[PBEsol] WVC2 in Pmm2: enthalpy of formation = -0.17 eV atom⁻¹
[PBEsol] AlCu2Ni in P2/m, monoclinic: enthalpy of formation = -0.25 eV atom⁻¹
[PBEsol] NiPdSn2 in P-3m1, trigonal: enthalpy of formation = -0.42 eV atom⁻¹
[r2SCAN] Li2NaSb in Fm-3m, cubic (remark: doubtful: it includes the strain energy of another functional's geometry): enthalpy of formation = -0.69 eV atom⁻¹
[PBE] CuNiRu2 in P3m1, trigonal: enthalpy of formation = 0.11 eV atom⁻¹
[MACE-MPA-0 (machine-learned potential)] Ru3Ta2Ti in P4/mmm, tetragonal: enthalpy of formation = -0.48 eV atom⁻¹
[LDA] N3SSc4 in Pm-3m, cubic: enthalpy of formation = -2.31 eV atom⁻¹
[PBE] AgCuTiW in P4mm, tetragonal (remark: doubtful: it includes the strain energy of another functional's geometry): enthalpy of formation = 0.15 eV atom⁻¹